Calculated properties

When Cu in an interstitial position in NaMg4P3 in R-3m is calculated with r2SCAN meta-GGA, the net cell magnetic moment change ΔM for one added Cu atom is 0.00 μB.